[DFT-PBEsol] atomic Nb on a single SnS2 sheet (1T polytype, isolated adatom) (remark: the same calculation in r2SCAN+rVV10 missed its lab check on metal adatoms): atomic adsorption energy with respect to the isolated atom (negative means binding) = -6.857 eV
[HSE06+D3(BJ)//r2SCAN+rVV10] isolated Sn adatom on single-layer WSe2 (remark: the same calculation in r2SCAN+rVV10 missed its lab check on metal adatoms): atomic adsorption energy with respect to the isolated atom (negative means binding) = -1.204 eV
[rev-vdW-DF2] a single Hf adatom on bare TiN(111), ending in Ti (remark: the same calculation in r2SCAN+rVV10 missed its lab check on metal adatoms; the program warned about an electronic state): atomic adsorption energy with respect to the isolated atom (negative means binding) = -5.342 eV
[r2SCAN+rVV10] lone In atom adsorbed on H-covered Si(100)-2×1 (two H per dimer, one on each Si atom) (remark: this method missed its lab check on metal adatoms; may depend on the cell and k-mesh): atomic adsorption energy with respect to the isolated atom (negative means binding) = -1.093 eV
[RPBE] a single W adatom on bare TiC(100) (remark: the same calculation in r2SCAN+rVV10 missed its lab check on metal adatoms): atomic adsorption energy with respect to the isolated atom (negative means binding) = -4.525 eV
[DFT-PBEsol] one Cu atom coadsorbed with 0.25 monolayer of O on Rh(111) (remark: the same calculation in r2SCAN+rVV10 missed its lab check on metal adatoms; the added element's arrangement is assumed): atomic adsorption energy with respect to the isolated atom (negative means binding) = -3.217 eV
[RPBE] a single Ni adatom on W(211) (remark: the same calculation in r2SCAN+rVV10 missed its lab check on metal adatoms): atomic adsorption energy with respect to the isolated atom (negative means binding) = -4.558 eV
[r2SCAN+rVV10] isolated Al adatom on Al(111) with 0.25 ML of Pd substituted into the surface layer (remark: this method missed its lab check on metal adatoms; the added element's arrangement is assumed): atomic adsorption energy with respect to the isolated atom (negative means binding) = -3.098 eV
[HSE06+D3(BJ)//r2SCAN+rVV10] atomic Fe on a single ZrS2 sheet (1T polytype, isolated adatom) (remark: the same calculation in r2SCAN+rVV10 missed its lab check on metal adatoms): atomic adsorption energy with respect to the isolated atom (negative means binding) = -3.010 eV
[DFT-PBEsol] adsorbed Au monomer on compressively strained Mo(110) (1.5%, biaxial) (remark: the same calculation in r2SCAN+rVV10 missed its lab check on metal adatoms): atomic adsorption energy with respect to the isolated atom (negative means binding) = -4.062 eV
[RPBE] adsorbed Co monomer on compressively strained Ti(0001) (3%, biaxial) (remark: the same calculation in r2SCAN+rVV10 missed its lab check on metal adatoms; probably depends on the cell's size; functionals disagree on its spin; the clean slab's structure differs between functionals): atomic adsorption energy with respect to the isolated atom (negative means binding) = -4.376 eV
[r2SCAN+rVV10] single osmium adatom on the clean tantalum-terminated (0001) surface of θ-TaN (remark: this method missed its lab check on metal adatoms; the program warned about an electronic state; the slab's magnetism may be an artefact): atomic adsorption energy with respect to the isolated atom (negative means binding) = -8.321 eV
[r2SCAN+rVV10] one Co atom coadsorbed with 0.25 monolayer of C on Ir(111) (remark: this method missed its lab check on metal adatoms; the added element's arrangement is assumed): atomic adsorption energy with respect to the isolated atom (negative means binding) = -6.020 eV
[RPBE] isolated Mo adatom on 2 ML of pseudomorphic Rh on Cu(111) (remark: the same calculation in r2SCAN+rVV10 missed its lab check on metal adatoms; the adatom is metastable, as it's lower once it enters or rearranges the surface; the adatom is partly embedded, or the surface buckles under it; probably depends on the cell's size; the added element's arrangement is assumed): atomic adsorption energy with respect to the isolated atom (negative means binding) = -4.042 eV
[RPBE] single W adatom on the Ru(0001) surface whose outermost layer is one-quarter Mo (remark: the same calculation in r2SCAN+rVV10 missed its lab check on metal adatoms; the added element's arrangement is assumed): atomic adsorption energy with respect to the isolated atom (negative means binding) = -6.468 eV
[RPBE] individual S atom on the (100) surface of Ta (remark: not checked against measurements): atomic adsorption energy with respect to the isolated atom (negative means binding) = -6.602 eV
[HSE06+D3(BJ)//r2SCAN+rVV10] single Ta adatom on monolayer h-BN under 3% of biaxial tension (remark: the same calculation in r2SCAN+rVV10 missed its lab check on metal adatoms): atomic adsorption energy with respect to the isolated atom (negative means binding) = -0.824 eV